Calculated properties

r2SCAN molecular dynamics predicts that the recoil ejection of Al from the surface of bare Al(100) (kick along the outward normal to the Al atom, which has 12 Al-Al bonds to the surface and lies 2.03 Å below the highest atom, 1.27 nm² cell at 0 K, one trajectory after a recoil of 12.36 eV) has a site-projected magnetic moment of the Al (atomic spheres) at 118.74 fs of 0.00 μ_B and a site-projected magnetic moment of the Al (atomic spheres) at 135.32 fs of 0.00 μ_B.